Computed values

Crystal  Symmetry  Theory  Absorptive part ε_2 of the interband dielectric function averaged from 800 to 2500 nm
ScRh2Sb  P4/mmm  r2SCAN  23
V2CuSb3  P-4m2  r2SCAN  20